Sc(OH)F(H₂O)–OSc(OH)₂(H₂O) + H2O (aqueous Sc–O cleavage, Sc₂O₃ cluster model), model with 3 extra explicit waters, bond hydrolysis in pure water / r2SCAN-D4/SMD//B3LYP-D4 (remark: this method missed its lab check; the change with temperature is unreliable; the metal has fewer neighbors than in many solids, so may react far more easily than its film; the metal may hold too few waters; ωB97M-V's barriers on metals are below measured ones; forms with a further bridge, which can be much lower, were left out) / log10 of the Eyring rate per bond in s⁻¹ (80 °C, in pure water) 7.6 / log10 of the Eyring rate per bond in s⁻¹ (160 °C, in pure water) 8.4
defect complex of C_O and H near the interface of amorphous Al₂O₃ on amorphous InGaZnO₄, z = 0.1 Å into amorphous InGaZnO₄, with z = 0 at interface 2 / r2SCAN (remark: one site in one model; includes a wider rearrangement of the stack; an unsure charge correction; its depth differs with its charge; the defect moves or rebonds away from this site; not checked against measurements) / binding energy (positive if bound) relative to a free H atom (charge +3 before and after) 3.97 eV
clean m-HfO₂(-111), surface Hf atom (bonded to 6 O, and to Cl of the adsorbate; 0.9 Å below the adsorbate-free surface's top heavy atom; one of 3 alike) beside intact adsorbed Si2Cl6, coverage = 0.76/nm2 / HSE06 ΔSCF on r2SCAN+rVV10 geometries (remark: its lab check passed, but had no case like this; its calibration, in a metal, may not carry over; at best metastable, as a reacted form is lower; less sure for a transition metal in a compound) / core-level Hf 4f7/2 binding energy (from the vacuum level of the adsorbate-free surface, calibrated to one measured line) 21.75 eV
gallium zinc oxide (amorphous, 2 Ga per 1 Zn), O atom (bonded to 2 Ga and 1 Zn; 3.18 Å from the defect) at interstitial H (charge -1; as H on metal; nearest metals Ga at 1.5 Å, Ga at 2.6 Å, Ga at 2.8 Å, Ga at 3.1 Å and Zn at 3.1 Å) / r2SCAN (remark: such values missed their lab check; a learned potential made the glass; usually not the lowest form at this charge; includes a lasting rearrangement of the glass) / quadrupole coupling C_Q of ¹⁷O 4.45 MHz / field-gradient asymmetry η 0.40